Computed values

[r²SCAN+D4] Ge3Si2Te5 (Cm): E_exfol = 21.2 meV/Å^2, exfoliation energy without dispersion correction = 10.4 meV/Å^2